First-principles data

lutetium magnesium chromium sulfide LuMg2Cr3S8 (R-3m) | r²SCAN+DMFT at 600 K, paramagnetic | largest instantaneous local moment along one axis by DMFT 3.28 μB | paramagnet's largest lasting local moment along one axis by DMFT 3.09 μB | gap of the paramagnet by DMFT 1.52 eV